Simulation summary

When the band of the antisymmetric C-H stretch of CH3 bonded to Si (4 modes per cell) at the reacting site after the step O-H* + SiMe3(NC4H8) → O-SiMe2(NC4H8)* + CH4 on (101)-oriented alpha-cristobalite SiO2 with 4.9 Q3 Si-OH surface sites per nm² (lateral cell size 1.6 nm²) is calculated with GGA-PBEsol (remark: not checked against measurements; the product may have lower forms; rough, from few k-points), the infrared intensity (per cell, summed over both in-plane directions) is 9.1 km/mol.